Calculated properties

Task: estimate the HSEsol result for the (112̄0) surface of SrYAu₂Zn₂ (P3̄m1, #164) (9.1 Å film) (remark: doubtful: it includes the strain energy of another functional's geometry).
Answer: surface energy per unit area 1.08 J m-2

Task: estimate the DFT (LDA) result for a N-on-S substitution (site 3 of 3) in TeS (P1, #1) (1 in 12) (remark: doubtful).
Answer: total magnetic moment per cell 0.183 μB and maximum site-projected spin moment 0.043 μB

Q: What does r2SCAN+SOC give for V₂Rh₃ (Immm, #71)?
A: The calculated energy band gap is 0.00 eV.

Task: estimate the DFT-HSE06 result for the (110) surface of Hf2ZrCoCu2Al3 (Amm2) (7.5 Å film) (remark: doubtful: it includes the strain energy of another functional's geometry).
Answer: surface energy per unit area 2.36 J m-2